Computed values

formula  method  remark  result
fluorite-structured CeO2(111) covered by Sb(0001)  r²SCAN+rVV10  -  equilibrium interfacial distance d_0 2.27 Å
Im-3m Nb(100)/Fm-3m PbSe(100) interface  r²SCAN+rVV10 with HSE06 band edges  this method failed a lab check: a barrier's change between two metals on one substrate  hole barrier height 0.553 eV